Q: What does HSE06 on r2SCAN geometries give for an O atom (neighbours Ga at 1.82 Å (which has 4 O), Ga at 1.85 Å (4 O), Ga at 1.91 Å (4 O); 2.44 Å from the defect) at an O vacancy (charge +2; the missing O was bonded to 3 Ga; nearest metals Ga at 2.1 Å, Ga at 2.4 Å, Ga at 3.0 Å, Ga at 3.1 Å and Ga at 3.6 Å) in indium gallium oxide (amorphous, 1 In per 5 Ga) (remark: such values missed their lab check; a learned potential made the glass; includes a lasting rearrangement of the glass)?
A: The oxygen-17 quadrupolar coupling C_Q is 6.09 MHz and the quadrupolar asymmetry parameter η_Q is 0.14.